Simulation summary

Calculations on SnBa4TeBr2 (space group P2/m) with r2SCAN+rVV10 yield a permittivity at 633 nm (ε1) of 5.0 and a permittivity at 633 nm (ε2) of 4.3.

Calculations on Na2TlAsS4 (space group Pmn21) with r2SCAN+rVV10 yield a mean Bader charge (Na) of 0.86 e, a mean Bader charge (Tl) of 0.61 e, a mean Bader charge (As) of 1.20 e and a mean Bader charge (S) of -0.89 e.

Calculations on Al7Sr6O16F (space group I-42d) with r²SCAN yield an electrons per atom (filled shells, Al 3p) of 0.7, a band centre from the valence band top (filled shells, Al 3p) of -2.65 eV, an electrons per atom (filled shells, O 2p) of 5.3, a band centre from the valence band top (filled shells, O 2p) of -1.63 eV, an electrons per atom (filled shells, F 2p) of 5.8 and a band centre from the valence band top (filled shells, F 2p) of -1.53 eV.

With r²SCAN, we obtain for Zn2Sr (space group P6/mmm) a calculated band gap of 0.0 eV.